formula  space group  method  result
Mn2AsO6  P321  r2SCAN+U  electrons per atom (filled shells, O 2p) 5.0; band centre from the Fermi level (filled shells, O 2p) -4.10 eV
Ga3V8Mo4S24  P1  r2SCAN meta-GGA  electrons per atom (filled shells, Ga 4s) 1.0; band centre from the valence band top (filled shells, Ga 4s) -8.38 eV; electrons per atom (filled shells, Ga 4p) 1.7; electrons per atom (filled shells, V 3d) 3.8; band centre from the valence band top (filled shells, V 3d) -2.21 eV; electrons per atom (filled shells, Mo 4d) 5.1
Ba3Bi2ScO9  P-3m1  r2SCAN meta-GGA  electrons per atom (filled shells, Ba 5p) 5.9; band centre from the Fermi level (filled shells, Ba 5p) -12.32 eV; electrons per atom (filled shells, Bi 6s) 1.1; band centre from the Fermi level (filled shells, Bi 6s) -9.67 eV; electrons per atom (filled shells, Bi 6p) 1.1; band centre from the Fermi level (filled shells, Bi 6p) -5.35 eV
KVNiAs2  I-4m2  r2SCAN meta-GGA  electrons per atom (filled shells, As 4s) 1.7; band centre from the valence band top (filled shells, As 4s) -11.06 eV; electrons per atom (filled shells, As 4p) 4.0; band centre from the valence band top (filled shells, As 4p) -3.07 eV
Ca3PtBi2  Pnma  r2SCAN+rVV10  electrons per atom (filled shells, Pt 5d) 9.4; band centre from the Fermi level (filled shells, Pt 5d) -3.13 eV; electrons per atom (filled shells, Bi 6s) 1.8; band centre from the Fermi level (filled shells, Bi 6s) -11.07 eV; electrons per atom (filled shells, Bi 6p) 4.6; band centre from the Fermi level (filled shells, Bi 6p) -2.43 eV
La2MgSn  Fm-3m  r2SCAN meta-GGA  electrons per atom (filled shells, La 5d) 2.5; band centre from the Fermi level (filled shells, La 5d) -1.66 eV; electrons per atom (filled shells, La 4f) 0.1; band centre from the Fermi level (filled shells, La 4f) -1.15 eV; electrons per atom (filled shells, Sn 5s) 1.4; band centre from the Fermi level (filled shells, Sn 5s) -7.37 eV
SrIn2Al2  I4/mmm  r2SCAN meta-GGA  electrons per atom (filled shells, In 5s) 1.1; band centre from the Fermi level (filled shells, In 5s) -5.79 eV; electrons per atom (filled shells, In 5p) 2.2; band centre from the Fermi level (filled shells, In 5p) -3.28 eV; electrons per atom (filled shells, Al 3p) 2.4; band centre from the Fermi level (filled shells, Al 3p) -2.98 eV
Cs2NaTiF6  C2/m  r2SCAN+U  electrons per atom (filled shells, Cs 5p) 5.9; band centre from the valence band top (filled shells, Cs 5p) -8.78 eV; electrons per atom (filled shells, Ti 3d) 2.0; band centre from the valence band top (filled shells, Ti 3d) -3.69 eV; electrons per atom (filled shells, F 2p) 5.7; band centre from the valence band top (filled shells, F 2p) -5.50 eV
BaAg3Sb2  P-3m1  r2SCAN+rVV10  electrons per atom (filled shells, Ba 5p) 6.0; band centre from the Fermi level (filled shells, Ba 5p) -13.47 eV; electrons per atom (filled shells, Ag 4d) 9.8; band centre from the Fermi level (filled shells, Ag 4d) -4.67 eV; electrons per atom (filled shells, Sb 5s) 1.8; band centre from the Fermi level (filled shells, Sb 5s) -9.16 eV
Ba4ZnGa3  Pmm2  r2SCAN meta-GGA  electrons per atom (filled shells, Ba 5p) 6.0; band centre from the Fermi level (filled shells, Ba 5p) -14.25 eV; electrons per atom (filled shells, Zn 3d) 10; band centre from the Fermi level (filled shells, Zn 3d) -7.38 eV; electrons per atom (filled shells, Ga 4s) 1.4; band centre from the Fermi level (filled shells, Ga 4s) -6.01 eV
Y2GaTe  Cmcm  r2SCAN+rVV10  electrons per atom (filled shells, Te 5s) 1.6; band centre from the Fermi level (filled shells, Te 5s) -12.40 eV; electrons per atom (filled shells, Te 5p) 4.5; band centre from the Fermi level (filled shells, Te 5p) -4.07 eV
KVO2(SO4)  P2_12_12_1  r2SCAN meta-GGA  electrons per atom (filled shells, K 3p) 6.0; band centre from the valence band top (filled shells, K 3p) -10.64 eV; electrons per atom (filled shells, V 3d) 2.9; band centre from the valence band top (filled shells, V 3d) -3.14 eV; electrons per atom (filled shells, S 3p) 1.2; band centre from the valence band top (filled shells, S 3p) -5.93 eV